crystal, symmetry, case, theory, remark, net spin on the atom (in its Voronoi cell) [electrons]
monoclinic hafnium oxide, "P21/c, monoclinic", "substitutional Be impurity at the Hf site, charge -1, spin 1/2, about C1 symmetry, nucleus: Hf with 7 O at 2.02 to 2.25 Å, 4.23 Å from the atom with the most spin", PBEsol on HSE06 geometries, this charge is never the stable one, 0.009
4H-silicon carbide, -, "Ir interstitial, 4H polytype, charge 0, spin 1/2, about C1 symmetry, nucleus: C with 3 Si at 1.77 to 2.08 Å and 1 Ir at 1.93 Å, with the most spin", r²SCAN on HSE06 geometries, -, 0.359